First-principles data

## In2Ga3AlP6 (C2, #5)
DFT-PBE results
mass per unit volume: 3.997 g/cm³
average distance from each atom to its closest neighbor: 2.419 Å
a-axis length: 5.668 Å
cell length b: 16.90 Å
cell parameter along the c axis: 5.652 Å
∠(a, c) of the conventional cell: 90.01 deg